Computed values

Crystal, Symmetry, System, Method, Remark, Result
Zr₂Sn, P6₃/mmc, "Mo substitutional on Zr (11-fold site), 1 in 24", r2SCAN+SOC, -, mean density of states in a window of roughly ±0.4 eV centred on EF 0.643 states/eV per atom
PtInF₆, P1̄, -, SCAN+rVV10, -, mean density of states in a window of roughly ±0.4 eV centred on EF 0.326 states/eV per atom
Au₂In₃Sb, P4̄m2, -, r2SCAN+SOC, -, mean density of states in a window of roughly ±0.4 eV centred on EF 0.333 states/eV per atom
Ba₄AsSe₂, Cmcm, "Al substitutional on As, 25% Al", r2SCAN, -, mean density of states in a window of roughly ±0.4 eV centred on EF 0.541 states/eV per atom
Mg₆Si₂N, Fm3̄m, "Sn substitutional on Mg, 1 in 48", optPBE-vdW, -, mean density of states in a window of roughly ±0.4 eV centred on EF 0.317 states/eV per atom
Ta₂WVS₈, P3m1, -, rVV10, -, mean density of states in a window of roughly ±0.4 eV centred on EF 0.447 states/eV per atom; spin polarization near EF -11.09 %; largest local spin magnetic moment μ_spin 0.860 μ_B
WRu₃Ge₄, R3, "neutral vacancy on the Ru sublattice, 32-atom cell", AM05, -, mean density of states in a window of roughly ±0.4 eV centred on EF 0.608 states/eV per atom
Ag₉ZnAl₂, P4/mmm, "Pd substitutional on Ag (site 3 of 4), 1 in 18", PBEsol, -, mean density of states in a window of roughly ±0.4 eV centred on EF 0.311 states/eV per atom
La₂Y₃ScTe₆, P1̄, "neutral Sc-on-Y antisite (site 2 of 2), 36-atom cell", HSE06, -, mean density of states in a window of roughly ±0.4 eV centred on EF 0.566 states/eV per atom
TiMo₆Al, C2/m, "neutral C interstitial defect, 24-atom cell", r2SCAN+D3(BJ)-ATM, -, mean density of states in a window of roughly ±0.4 eV centred on EF 0.614 states/eV per atom
RuIr, Cm, "Pt substitutional on Ru (site 5 of 5), 1 in 15", PBEsol, -, mean density of states in a window of roughly ±0.4 eV centred on EF 0.954 states/eV per atom
Hf₃Ti₄N₇, R3̄m, -, rev-vdW-DF2, -, mean density of states in a window of roughly ±0.4 eV centred on EF 0.368 states/eV per atom
Au₇Ag₂, P3̄1m, "neutral Ar interstitial defect, 27-atom cell", HISS, doubtful, mean density of states in a window of roughly ±0.4 eV centred on EF 0.224 states/eV per atom
Ba2AgIn2, C2/m, "Tl substituting for In (3-fold site), 1 in 12", PBEsol, -, mean density of states in a window of roughly ±0.4 eV centred on EF 0.595 states/eV per atom
rhombohedral Bi, R-3m, -, LDA, doubtful, mean density of states in a window of roughly ±0.4 eV centred on EF 0.272 states/eV per atom
Ag₇Al, Fm3̄m, -, LDA, doubtful, mean density of states in a window of roughly ±0.4 eV centred on EF 0.258 states/eV per atom
MgVRuCo, F-43m, "neutral Mg-on-Co antisite, 32-atom cell", v2-sregTM, "doubtful: the average over energy may be far from the value at the Fermi level itself, and can even change the other way", mean density of states in a window of roughly ±0.4 eV centred on EF 0.443 states/eV per atom
BiNiF6, R-3, -, r2SCAN+rVV10, -, mean density of states in a window of roughly ±0.4 eV centred on EF 0.375 states/eV per atom; largest local spin magnetic moment μ_spin 1.559 μ_B
TaCrGaC, P6̄m2, "W substitutional on Ta, 1 in 8", HSE06, -, mean density of states in a window of roughly ±0.4 eV centred on EF 0.282 states/eV per atom; spin polarization near EF 38.64 %; net spin magnetic moment per cell 19.4 μ_B; largest local spin magnetic moment μ_spin 2.626 μ_B
Nb₂W₂S₅Te₃, Cm, "Br substitutional on S (site 2 of 5), 1 in 10", r2SCAN+D3(BJ)-ATM+SOC, "doubtful: the cells may differ in a second way, such as a distortion that only some of them made, so their differences needn't come from the stated change", mean density of states in a window of roughly ±0.4 eV centred on EF 0.342 states/eV per atom
Hf₃Mn₂Ir, P4/mmm, "Mo substitutional on Hf (next to 6 Hf and 8 Mn), 8.33% Mo", PBEsol, -, mean density of states in a window of roughly ±0.4 eV centred on EF 0.714 states/eV per atom; net spin magnetic moment per cell 0.000 μ_B; largest local spin magnetic moment μ_spin 0.000 μ_B
TaPd, P4/nmm, "In substitutional on Pd, 1 in 16", optPBE-vdW, -, mean density of states in a window of roughly ±0.4 eV centred on EF 0.754 states/eV per atom
Y₆BiSe₅, C2/m, "neutral B interstitial defect, 36-atom cell", HSE06, -, mean density of states in a window of roughly ±0.4 eV centred on EF 0.352 states/eV per atom
VIr₃, Pm3̄m, -, rev-vdW-DF2, -, mean density of states in a window of roughly ±0.4 eV centred on EF 0.683 states/eV per atom